Simulation summary

Q: What does r2SCAN+U give for strontium manganese niobium oxide (Sr2MnNbO6) [C2/m, no. 12]?
A: The mean Bader charge (Sr) is 1.63 e, the mean Bader charge (Mn) is 1.86 e, the mean Bader charge (Nb) is 2.83 e and the mean Bader charge (O) is -1.33 e.

Task: estimate the r²SCAN result for ordered Hf0.5Ti0.5Rh [P4/mmm, no. 123].
Answer: resistivity times mean free path along worst axis 8.35 ×10⁻¹⁶ Ω m² and spin polarisation of current 1 %

Q: What does r²SCAN give for Mn3Fe intermetallic [Amm2, no. 38]?
A: The nearest neighbours (Mn–Fe) is 2.55 Å and the nearest neighbours (Mn–Mn) is 2.65 Å.

Task: estimate the r2SCAN+rVV10 result for NaRbTeBr6 [P312, no. 149].
Answer: band centre from the valence band top (filled shells, Br 4p) -1.22 eV